AlPbO3 (P-31m) / GGA-PBEsol / formation energy -1.90 eV/atom
Ga6N5As (No. 157) / DFT-LDA / formation energy -0.58 eV/atom